Simulation summary

crystal  space group  case  functional  remark  isotropic hyperfine coupling constant of ⁶⁷Zn [MHz]  axial hyperfine parameter b(⁶⁷Zn) (where A∥ = a + 2b) [MHz]
wurtzite zinc oxide  P6_3mc, No. 186  Pb substituting for Zn, charge +1, spin 1/2, about C3v symmetry, nucleus: Zn with 4 O at 1.95 to 2.00 Å, 3.32 Å from the atom with the most spin, mean of 3 alike  HSE06  the isotropic part lacks core polarization  -2.10  0.23